Simulation summary

When GeHfO4 (space group C222_1, No. 20) is calculated with PBEsol, the E_f is -2.44 eV atom⁻¹.
When Cu8O3Se (space group F-43m, No. 216) is calculated with LDA, the calculated electronic band gap is 0.89 eV.
We ran HISS on CN2Nb3 (space group Amm2, No. 38) and found that its near-Fermi-level density of states (DOS, window half-width ≈ 0.4 eV) is 0.175 states/eV per atom.
We ran LDA on BrI (space group P2_1/c, No. 14) (at 2 GPa) and found that its average volume per atom is 29.9 A^3/atom.